First-principles data

## monoclinic SiC (Cm)
LDA results
calculated E_gap: 0.0 eV
experiment: SiC (2H, P63mc): band gap = 3.3 eV (indirect)

## BeZn3SeTe3 (Cm), (010) surface, 4.1 Å film
PBEsol results
EA: 2.9 eV

## tetragonal B4CO4 (I-4)
HSE06 results
ΔHf: -1.8 eV/atom

## tetragonal Mn5WTa4 (P4/mmm), (1 0 1) surface, 11.8 Å thin film
PBEsol results
work function: 4.1 eV